Formula, Space group, Case, Functional, Theoretical bandgap [eV]
CsScC2S6, R-3, -, GGA-PBEsol, 0.96
NaKPH, No. 156, -, HSE, 1.83
CaZrO3 (calcium zirconium trioxide), No. 148, -, HSE, 6.56
InTa3B, No. 221, on the lattice of Zr3InB, GGA-PBEsol, 0.00